Co7NiB8 (Pm), neutral Co-on-B antisite defect (Co_B) (site 2 of 8), 32-atom supercell
functional: GGA-PBEsol
electronic density of states near the Fermi level (within about 0.4 eV): 0.503 states/eV per atom
spin polarisation of the electronic states near the Fermi level: -12.15 %
M_tot per cell: 2.218 μ_B
largest atomic spin magnetic moment: 0.944 μ_B